| crystal | space group | method | wavelength (dip in reflectance) [nm] | reflectance (dip in reflectance) [%] |
|---|---|---|---|---|
| cubic Ca3SiN | Pm-3m | r2SCAN | 640 | 11 |
| Ru2MnGe | P4/mmm | r2SCAN | 470 | 49 |
| Ho4Sb3 | I-43d | r2SCAN+rVV10 | 570 | 33 |
| Mg3Ir2PtIn3 | P-62m | r2SCAN | 410 | 37 |
| hexagonal Hf3IrAl3Ge2 | P-62m | r2SCAN | 460 | 44 |
| ScCu6Al6 | Immm | r2SCAN | 420 | 54 |
| Sr3SbSe4 | I4/mmm | r2SCAN+rVV10 | 540 | 10 |
| monoclinic Ni3Te2 | C2/m | r2SCAN+rVV10 | 480 | 35 |